DFT results

Within r2SCAN+rVV10, the 180° domain wall on (010) in polar orthorhombic (Pca21) HfO2 (with the tetragonal pattern reversed and the polar layers shifted by half a cell, at -1% biaxial strain across the polar axis) (remark: not checked against measurements; the cell's two walls differ; a lower form on the path isn't counted) is found to have a domain wall energy of 357.9 mJ/m², a barrier for the whole wall to move one step, with oxygen staying in its cation tetrahedron of 550.2 mJ/m² and a field needed for barrier-free propagation of the wall as a whole at T = 0 K (oxygen stays in the same cation tetrahedron) of 42 MV/cm.
The reaction Ru(tmm)(CO)3 → Ru(tmm)(CO)2* + CO (Ru(tmm)(CO)3 = tricarbonyl(trimethylenemethane)ruthenium) on hydroxylated monoclinic ZrO2(-111), with 4.5 bridging OH per nm² (1.33 nm² cell) was studied in HSE06-D3(BJ)//r2SCAN+rVV10 (remark: r2SCAN+rVV10 missed its lab check on barriers), where its activation energy E_a referenced to the adsorbed state equals 1.60 eV and its ΔE_TS (vs. separated reactants) equals 0.71 eV.
gaseous PdBr2 (name: palladium dibromide) was studied in r2SCAN-D4//ωB97X-D3(BJ), where its singlet–triplet electronic energy gap (E_T − E_S) equals -0.01 eV.
Within r²SCAN, the W/W2B/W sandwich with bcc (110) leads and ~10 Å of melt-quenched W2B (mean of 3 small samples, listed from the bottom up, close-packed rows parallel) (remark: this method missed its lab check; a learned potential made the glass; the film has reacted with the leads; it has moments that may be an artifact) is found to have an unrelaxed work of separation at the weakest rigid cut of 6.41 J m-2 and a work of separation with relaxation, at the weakest rigid cut of 5.29 J m-2.
CaSi (Cmcm, No. 63) (0.2 at.% excess Ca) was studied in PBEsol + dilute-defect thermodynamics (remark: the same calculation in r2SCAN missed its lab check on diffusion in compounds; a lower path may exist), where its total effective activation energy Q_c for diffusion parallel to the c axis by the Si antisite/vacancy defect pair at 300 °C, sum of formation and migration terms equals 7.97 eV and its E_a,eff for Si_i-mediated diffusion along [001] at 300 °C (formation + migration) equals 3.85 eV.
Interstitial Ag (Ag_i) diffusion in wurtzite ZnO (path: the lowest for long-range travel within one plane, charge +1) was studied in r²SCAN (remark: a rival form or path lies close; not checked against measurements), where its migration barrier at a hydrostatic volumetric strain of -1.5% equals 0.484 eV, its migration barrier at a hydrostatic volumetric strain of +1.5% equals 0.396 eV, its diffusion barrier at -2% equibiaxial strain in the (001) plane equals 0.529 eV, its diffusion barrier at +2% equibiaxial strain in the (001) plane equals 0.353 eV, its E_m under [100] uniaxial stress at -1% strain (most favourable orientation) equals 0.453 eV and its E_m under [100] uniaxial stress at +1% strain (most favourable orientation) equals 0.428 eV.
MoO2Cl2 adsorbed on Mo(110) was studied in RPBE//rev-vdW-DF2 (remark: the same calculation in rev-vdW-DF2 missed its lab check on binding energies), where its ΔG_ads (harmonic approximation, 200 °C, 10 Pa) equals -1.47 eV, its ΔG_ads (harmonic approximation, 300 °C, 10 Pa) equals -1.19 eV and its ΔG_ads (harmonic approximation, 400 °C, 10 Pa) equals -0.91 eV.
gaseous GaF3(py) (py: pyridine) was studied in PBE0-D3(BJ), where its dipole moment equals 9.03 D, its E_HOMO equals -9.13 eV, its computed frontier orbital energy gap equals 6.56 eV, its ZPVE equals 257.4 kJ/mol, its S°(298 K) equals 423 J/(mol K) and its strongest infrared absorption peak, harmonic wavenumber equals 687 cm⁻¹.
Within LAK, B20 RhSi (P213, No. 198) (remark: not checked against measurements) is found to have a specific Sharvin conductance, (001) plane of 0.0942 ×10¹⁵ S/m², a specific Sharvin conductance, (110) plane of 0.0968 ×10¹⁵ S/m², a specific Sharvin conductance, (111) plane of 0.0983 ×10¹⁵ S/m² and an average Sharvin conductance per unit area over all plane orientations of 0.0967 ×10¹⁵ S/m².
The etch step CCl4(g) → CCl3 (near the surface, with no covalent bond to it) + Cl (on 1 Al) (CCl4 breaking its C-Cl bond) on Al (111) surface, no adsorbates (1.10 nm² cell) was studied in RPBE//r2SCAN+rVV10 (remark: not checked against measurements; the path was followed in a higher electronic state), where its activation energy E_a, referenced to the adsorbed state equals 0.15 eV, its apparent activation barrier relative to the separated reactants equals 0.33 eV, its reverse activation barrier, E_a,rev equals 0.76 eV and its overall barrier (largest rise from any state to a later one) equals 0.33 eV.
Within HSE, fluorine interstitial defect in a-In-Ga-O, In/Ga = 1/1 (at a site where it rests at charge -1 as a fluoride ion, with F bonded to In at 2.17 Å, In at 2.18 Å, In at 2.24 Å, Fermi level at the conduction band minimum, against ½F2) (remark: a learned potential made the glass; not checked against measurements; one site in one model) is found to have a defect formation energy, q = -1 of -2.94 eV.
Within BEEF-vdW on rescaled rev-vdW-DF2 geometries, P in place of one Al atom 4.2 Å below the Al/Ni-terminated NiAl(110) surface (remark: the same calculation in rev-vdW-DF2 missed its lab check on pure metals) is found to have a P-on-Al defect formation energy E_f (chemical potentials: gas-phase PH3 − 3/2 H2 for P, elemental solid for Al) of 1.07 eV.
Within transition-state theory with Eckart tunneling on PW6B95-D3(BJ)//ωB97X-D3(BJ), the gas-phase abstraction Ru(PhEt)(chd) + OH → Ru(cyclo[C(CH2CH2)CHCHCHCHCH])(chd) + H2O (PhEt: ethylbenzene, chd: 1,3-cyclohexadiene) (remark: not checked against measurements; overstated, as the saddle lies below the reactants) is found to have a common logarithm of the high-pressure limiting rate coefficient in cm³ molecule⁻¹ s⁻¹ at 100 °C of -11.7, a common logarithm of the high-pressure limiting rate coefficient in cm³ molecule⁻¹ s⁻¹ at 200 °C of -12.1, a common logarithm of the high-pressure limiting rate coefficient in cm³ molecule⁻¹ s⁻¹ at 300 °C of -12.3 and a common logarithm of the high-pressure limiting rate coefficient in cm³ molecule⁻¹ s⁻¹ at 400 °C of -12.4.
H2O adsorbed on a full inhibitor layer of 2,2,6,6-tetramethyl-3,5-heptanedione (enol) (bound by Hthd → C11H19O2* + ½ H2; 1.3 per nm²) on bare Cu(111) slab (1.48 nm² cell, gas at 10 Pa) was studied in transition-state theory on r2SCAN+rVV10 (remark: this method missed its lab check on layers' densities and losses; includes a rearrangement of the surface), where its log10 θ_eq of the intact molecule at 250 °C, neglecting reactions equals -5.7.
The reaction Mo(C6H6)2 → Mo(C6H6)* + C6H6* on bare Co(0001) slab (0.84 nm² cell) was studied in rev-vdW-DF2//r2SCAN+rVV10 (remark: r2SCAN+rVV10 missed its lab check on barriers; a higher saddle may lie on the way; a structure isn't fully relaxed; crowded by its periodic images; the saddle covers only part of the step), where its ΔE_TS (vs. separated reactants) equals -1.12 eV.
Within GGA-PBEsol, antisite disorder in TiSi (Pnma) (long-range order parameter 0.75, where 1 is ordered and 0 random) (remark: the lattice partly rebuilt itself on relaxing; a cell changed shape, which a film might not allow) is found to have a closest Si···Si contact of 2.30 Å, a smallest separation between any silicon atom and its nearest titanium neighbour of 2.37 Å and a closest Ti···Ti contact of 2.46 Å.